DFT results

Formula & Space group & System & Method & Remark & Result \\
\hline
RbBr & - & Schottky pair, rock-salt & HSE06 hybrid DFT & - & formation energy for well-separated, fully charged defects 1.94 eV \\
norsethite BaMg(CO₃)₂ & R-3m & (01-12) face, top layer O, then C, 2 O and BaMg, from the bulk band edges & r2SCAN meta-GGA & - & ionization potential 7.7 eV \\
Rb₂(OH)Br & P2₁/m & bromine antisite on the oxygen site, Δμ at the growth limit of lowest defect ΔHf & r2SCAN+rVV10 with HSE06 band edges & - & E_form (EF at midgap) 2.99 eV \\
LaRuBN & P4/nmm & (110) face, top layer a half-occupied layer of Ru, then LaBN & r2SCAN meta-GGA & - & outward relaxation of surface Ru atoms relative to the slab center -0.23 Å \\
InGeSe & R-3m & arsenic replacing selenium, Δμ at the growth limit of lowest defect ΔHf & r2SCAN+rVV10 with HSE06 band edges & - & E_form (EF at midgap) 0.64 eV \\
CdI2-type VI2 & P-3m1 & (01-13) surface, ending in I over V & r2SCAN+U+rVV10 & - & empty surface state depth below EC 0.41 eV; isotropic surface stress f (tensile positive) 0.2 N/m \\
Ag₂PdF₄ & I4/mmm & (213) face, top layer F (out of AgF₂), then AgF (out of AgF₂) and Pd, from the bulk band edges & r2SCAN meta-GGA & - & ionization potential 6.6 eV \\
Cu₂Al₂Te₃Se & C2 & (110) face, top layer Se, then Al and, on the other side, top layer Cu, then Te and Cu & r2SCAN+rVV10 & - & average surface formation energy 0.55 J/m^2; azimuthally averaged mean surface stress (tensile > 0) 0.1 N/m \\
Cd8Te7Se & F-43m & (100) surface, ending in half a plane of Cd over 4 Te, from the bulk band edges & HSE06 hybrid DFT & - & ionization potential 5.5 eV \\
m-HfO₂ & - & complex of lutetium replacing hafnium and calcium replacing hafnium & HSE06 hybrid DFT & - & metastable E(3−/2−) - E_VBM 1.22 eV; metastable E_CBM - E(3−/2−) 4.47 eV \\
ScNbB₄ & Immm & Y as a dilute alloying solute & r2SCAN meta-GGA & it replaces Sc & enthalpy of dissolution per solute atom at saturation 0.27 eV; ΔV 5.8 Å³ per solute atom \\
Sn₀.₁₂₁Zr₀.₈₇₉Se₂ & P-3m1 & chemically disordered alloy & r2SCAN+rVV10 & - & heat of formation -1.4 eV/atom \\